1. β-Si3N4(0001) with 6.0 F and 6.0 NH per nm², O atom (in C4H12HfO4; bonded to C and Hf, and to Si of the surface) of reacted Hf(OMe)4 (turned into C4H12FHfO4 (with F from the slab, on Si)), coverage 0.67 per nm²: HSE06 ΔSCF on r2SCAN+rVV10 geometries (remark: not checked against measurements; other products may be lower) O 1s binding energy shift relative to O bonded to C and Hf in gas-phase Hf(OMe)4 1.39 eV
2. amorphous InGaZnO4, O atom (neighbours Ga at 1.79 Å (which has 4 O), Ga at 1.80 Å (4 O); 2.88 Å from the defect) at an O vacancy holding one H (charge -1; as H on metal; the missing O was bonded to 1 In, 1 Ga and 1 Zn; nearest metals Zn at 2.0 Å, In at 2.1 Å, Ga at 2.2 Å, Ga at 2.6 Å and Ga at 2.9 Å): LAK ΔSCF on r2SCAN geometries (remark: not checked against measurements; a learned potential made the glass; it may ionize in a larger cell; metals trap two of the electrons, and in HSE06 such forms are almost never as stable as charge +1; without the cell's charged background, about 0.2 eV higher per unit of positive charge) XPS chemical shift ΔEb of the O 1s level relative to its mean in the defect-free film -0.44 eV
3. zincite (ZnO), niobium substituting for zinc, charge +3, atom: O with 1 Nb at 1.89 Å and 3 Zn at 2.09 to 2.22 Å, 1.9 Å from the defect: PBEsol ΔSCF on r2SCAN geometries (remark: such values missed their lab check) binding-energy shift of the O 1s photoemission peak from its position in the defect-free material 1.95 eV
4. half-monolayer (2×1) phase of O in triply coordinated sites on Mo(110), O atom (bonded to H and O; donating an H bond to O) of intact adsorbed H2O2, coverage 0.89 per nm²: PBEsol ΔSCF on r2SCAN+rVV10 geometries (remark: not checked against measurements; at best metastable, as a reacted form is lower) O 1s BE shift from O bonded to H and O in H2O2 vapor, with the adsorbate-free surface's WF added -3.15 eV
5. amorphous oxide with a metal composition of In:Ga:Zn = 1:1:2, O atom (neighbours Ga at 1.82 Å (which has 4 O), Zn at 1.89 Å (3 O), In at 2.11 Å (6 O)), defect-free, quenched sample 4: LAK ΔSCF on r2SCAN geometries (remark: not checked against measurements; a learned potential made the glass) XPS chemical shift ΔEb of the O 1s level relative to its mean in the defect-free film -0.16 eV
6. SiO2 on Si(001) under 1.5% biaxial tension, O atom (bonded to 2 Si at 1.63 to 1.64 Å with an angle of 133°; 2.5 Å from the defect's centre; 2.8 Å into the amorphous SiO2 from the interface) at an O vacancy (charge 0; 2.6 Å into the amorphous SiO2 from the interface) in a stack: r2SCAN ΔSCF on HSE06 geometries (remark: atoms' shifts narrowly missed their lab check; one small model of the interface) O 1s core-electron binding energy shift (ΔCEBE), zeroed at the interior average of the amorphous SiO2 film without the defect -0.51 eV
7. amorphous In-Ga-Zn oxide (In:Ga:Zn = 2:2:1), O atom (neighbours In at 2.08 Å (which has 5 O), In at 2.08 Å (6 O), In at 2.11 Å (5 O); 2.6 Å from the defect) at interstitial H (charge -1; as H on metal; nearest metals In at 1.9 Å, In at 2.0 Å, Ga at 2.6 Å, Ga at 3.1 Å and In at 3.1 Å): LAK ΔSCF on r2SCAN geometries (remark: not checked against measurements; a learned potential made the glass; usually not the lowest form at this charge; without the cell's charged background, about 0.2 eV higher per unit of positive charge) XPS chemical shift ΔEb of the O 1s level relative to its mean in the defect-free film -0.60 eV
8. bare NiAl(110), O atom (bonded to C and Al, and to Al of the surface) of intact adsorbed AlMe2(OiPr), coverage 1.08 per nm²: r2SCAN ΔSCF on r2SCAN+rVV10 geometries (remark: not checked against measurements) core-level O 1s binding-energy shift (relative to O bonded to C and Al in gaseous AlMe2(OiPr), after adding the adsorbate-free surface's work function) -0.45 eV, initial-state part of the O 1s shift (relative to O bonded to C and Al in gaseous AlMe2(OiPr), after adding the adsorbate-free surface's work function) 1.86 eV, final-state (screening) part of the O 1s shift (relative to O bonded to C and Al in gaseous AlMe2(OiPr), after adding the adsorbate-free surface's work function) -2.31 eV
9. bilayer of a-SiO2 on top of a-InGaZnO4, O atom (bonded to 2 In at 1.97 to 2.01 Å and 1 Zn at 1.98 Å; 3.7 Å from the defect's centre; 1.0 Å into the amorphous InGaZnO4 from the interface) at an O vacancy with added H (charge +2; spin moment 1 μB; 1.4 Å into the amorphous InGaZnO4 from the interface) in a stack: PBEsol ΔSCF on HSE06 geometries (remark: atoms' shifts narrowly missed their lab check; one small model of the interface; the mean of any spin-split line; includes a wider rearrangement of the stack; atoms move off their sites; the passivant doesn't stay bonded at the defect) O 1s core-electron binding energy shift (ΔCEBE), zeroed at the interior average of the amorphous InGaZnO4 film without the defect 0.17 eV
10. amorphous oxide with a metal composition of In:Ga:Zn = 4:2:3, O atom (neighbours Ga at 1.91 Å (which has 4 O), Zn at 2.03 Å (4 O), In at 2.11 Å (4 O), In at 2.22 Å (5 O); 2.43 Å from the defect) at an O vacancy (charge +2; the missing O was bonded to 2 In, 1 Ga and 1 Zn; nearest metals In at 2.0 Å, Zn at 2.3 Å, Ga at 2.3 Å, In at 2.7 Å and In at 3.4 Å): HSE06 ΔSCF on r2SCAN geometries (remark: not checked against measurements; a learned potential made the glass; the structure isn't a minimum in HSE06; without the cell's charged background, about 0.2 eV higher per unit of positive charge) XPS chemical shift ΔEb of the O 1s level relative to its mean in the defect-free film 0.80 eV
11. amorphous oxide with a metal composition of In:Ga:Zn = 1:1:4, O atom (neighbours Ga at 1.82 Å (which has 4 O), Zn at 1.98 Å (4 O), Zn at 1.99 Å (4 O); 2.93 Å from the defect) at an O vacancy holding one H (charge -1; as H on metal; the missing O was bonded to 1 In, 1 Ga and 2 Zn; nearest metals Zn at 1.6 Å, In at 1.6 Å, Zn at 2.1 Å, Zn at 2.4 Å and Ga at 2.9 Å): LAK ΔSCF on r2SCAN geometries (remark: not checked against measurements; a learned potential made the glass; it may ionize in a larger cell; metals trap two of the electrons, and in HSE06 such forms are almost never as stable as charge +1; without the cell's charged background, about 0.2 eV higher per unit of positive charge) XPS chemical shift ΔEb of the O 1s level relative to its mean in the defect-free film 0.21 eV
12. amorphous In-Ga-Zn oxide (In:Ga:Zn = 3:2:1), O atom (of a hydroxyl; neighbours Ga at 1.85 Å (which has 4 O), Zn at 2.18 Å (5 O); H at 0.972 Å; 0.97 Å from the defect) at interstitial H (charge +1; as a hydroxyl; nearest metals Ga at 2.4 Å, Zn at 2.5 Å, Ga at 3.1 Å, In at 3.2 Å and Zn at 3.7 Å): LAK ΔSCF on r2SCAN geometries (remark: a learned potential made the glass; without the cell's charged background, about 0.2 eV higher per unit of positive charge) XPS chemical shift ΔEb of the O 1s level relative to its mean in the defect-free film 2.06 eV